We ran DFT-r2SCAN on the (110) surface of V₂RhPt₃ (Pmm2, No. 25) (8.7 Å thin film) and found that its average nearest-neighbor distance ⟨dNN⟩ is 2.540 Å, its separation of the film's two opposite outermost atomic planes is 6.569 Å and its separation of the closest pair of atoms is 2.454 Å.

When Zr₃CuAl₃Si₂ (P31m, No. 157) is calculated with DFT (LDA), the near-Fermi-level density of states (DOS, window half-width ≈ 0.4 eV) is 0.406 states/eV per atom.

We ran B3PW91 on HfO₂ (P4/nbm, No. 125) and found that its calculated energy gap is 6.10 eV. Experimentally, HfO2 (phase not stated) has a band gap of 5.6 eV (approximate, gate dielectric).

When a neutral vacant Hf site (Va_Hf) in HfNb₂AlC₂ (P6₃/mmc, No. 194) (48-atom host supercell, chemical potentials taken from the elemental phases) is calculated with DFT-PBEsol, the formation enthalpy is 6.63 eV.

When the (010) surface of InAuAs₂ (C2/m, No. 12) (7.4 Å thin film) is calculated with r2SCAN+SOC, the work function Φ is 4.63 eV.

We ran DFT-PBEsol on a substitutional Ag impurity at the Zn site (Ag_Zn) in Sr₄Zn₂AlSi₅ (P6̄m2, No. 187) (1 out of 6) (remark: doubtful: the cells may differ in a second way, such as a distortion that only some of them made, so their differences needn't come from the stated change) and found that its near-Fermi-level density of states (DOS, window half-width ≈ 0.4 eV) is 0.410 states/eV per atom.

When a neutral As-on-Sn antisite (8-fold site) in Sn3As2Se6 (P-3) (33-atom cell) is calculated with DFT-PBEsol, the near-Fermi-level density of states (DOS, window half-width ≈ 0.4 eV) is 0.265 states/eV per atom.

When PdAg3 (P63/mmc) is calculated with DFT-r2SCAN, the formation energy per atom is -0.07 eV per atom.

We ran DFT-HSE06 on the (112̄0) surface of FrScSe₂ (P6₃/mmc, No. 194) (6.0 Å thin film) and found that its calculated min. direct gap is 2.167 eV.

When a neutral As-on-Al antisite (site 2 of 2) in In2Al3P2As3 (C2) (30-atom cell, from the pure elements) is calculated with DFT-PBEsol, the formation enthalpy is 2.36 eV.

We ran r2SCAN+D3(BJ) on Ta₆S₁₁Br (P31m, No. 157) (near configuration) and found that its lattice parameter a is 5.820 Å, its c is 24.09 Å and its minimum distance between the two bromine atoms is 3.360 Å.

We ran DFT-r2SCAN on AgInTeS (I212121) and found that its crystal density is 5.487 g cm⁻³, its average nearest-neighbor distance ⟨dNN⟩ is 2.600 Å, its lattice parameter a is 6.082 Å, its cell length b is 6.323 Å, its c is 12.03 Å and its mean bond length at the Te site for 4-fold coordination is 2.794 Å.